Calculated properties

Q: What does PBEsol give for rhombohedral PbSnS2 (space group #166) ((0001) in-plane biaxial strain of +1%)?
A: The strain energy is 1.183 meV atom⁻¹ and the average in-plane stress (σxx + σyy)/2 (tensile > 0) is 0.813 GPa.

Task: estimate the PBEsol+D3(BJ) result for tetragonal Rb2CdF2I2 (space group #139) ((001) in-plane biaxial strain of -1.5%).
Answer: strain energy 3.380 meV atom⁻¹ and average in-plane stress (σxx + σyy)/2 (tensile > 0) -1.256 GPa

Task: estimate the rVV10 result for LaFBr2 (space group P63/mmc) (-1.5% uniaxial strain along [11-20]).
Answer: strain energy 1.352 meV atom⁻¹ and σ_uniaxial (tensile > 0) -1.075 GPa

Q: What does PBEsol give for orthorhombic InAlPAs (space group #25) ((001) in-plane biaxial strain of +3%)?
A: The strain energy is 12.18 meV atom⁻¹ and the average in-plane stress (σxx + σyy)/2 (tensile > 0) is 2.651 GPa.

Task: estimate the PET-OMAD-S (machine-learned potential) result for tetragonal Sr2Mg2SiGe (space group #99) (-1.5% strain applied along the [110] axis).
Answer: strain energy 1.377 meV atom⁻¹ and σ_uniaxial (tensile > 0) -1.197 GPa

Task: estimate the LDA result for Li2PbGeS3Se (space group Cm) (+2% biaxial strain in the (010) plane, other dimensions held).
Answer: strain energy 5.481 meV atom⁻¹ and average in-plane stress (σxx + σyy)/2 (tensile > 0) 2.022 GPa

Task: estimate the r²SCAN result for 4H-ZnS (space group P63mc) (-0.8% uniaxial strain along [0001]).
Answer: strain energy 0.566 meV atom⁻¹ and σ_uniaxial (tensile > 0) -1.083 GPa

Task: estimate the GFN1-xTB (tight binding) result for trigonal Ti3C2N (space group #164) (+2.4% strain applied along the [1-100] axis).
Answer: strain energy 5.633 meV atom⁻¹ and σ_uniaxial (tensile > 0) 7.525 GPa

Q: What does r²SCAN give for GaAl3As2PSb (space group Pm) (+1% biaxial strain in the (001) plane)?
A: The strain energy is 2.329 meV atom⁻¹ and the average in-plane stress (σxx + σyy)/2 (tensile > 0) is 1.542 GPa.

Task: estimate the r²SCAN result for tetragonal ordered Ga0.25Al0.75N (space group #115) ((001) in-plane biaxial strain of -3.6%).
Answer: strain energy 28.33 meV atom⁻¹ and average in-plane stress (σxx + σyy)/2 (tensile > 0) -12.21 GPa

Task: estimate the SevenNet-0 (machine-learned potential) result for C15 NbCo2 (space group #227) (+3% strain applied along the [111] axis).
Answer: strain energy 5.513 meV atom⁻¹ and σ_uniaxial (tensile > 0) 4.585 GPa

Q: What does PBEsol give for monoclinic Li2SnGeSe3S (space group #8) ((100) in-plane biaxial strain of +1.6%)?
A: The strain energy is 2.540 meV atom⁻¹ and the average in-plane stress (σxx + σyy)/2 (tensile > 0) is 1.119 GPa.

Q: What does PET-MAD-S 1.6 (machine-learned potential) give for hexagonal Al5C3N (space group #186) ((10-10) in-plane biaxial strain of +1.5%)?
A: The strain energy is 5.389 meV atom⁻¹ and the average in-plane stress (σxx + σyy)/2 (tensile > 0) is 5.013 GPa.

Task: estimate the OFR2 result for BeZn3Te4 (space group I-42m) (-2% biaxial strain in the (001) plane).
Answer: strain energy 6.186 meV atom⁻¹ and average in-plane stress (σxx + σyy)/2 (tensile > 0) -1.680 GPa

Task: estimate the r²SCAN result for LiO (space group P-62m) (+3% uniaxial strain along [1-100], other dimensions held).
Answer: strain energy 3.430 meV atom⁻¹ and σ_uniaxial (tensile > 0) 5.299 GPa

Q: What does r²SCAN give for Cs2AgRhCl6 (space group P-3m1) (+1% biaxial strain in the (10-10) plane)?
A: The strain energy is 0.432 meV atom⁻¹ and the average in-plane stress (σxx + σyy)/2 (tensile > 0) is 0.233 GPa.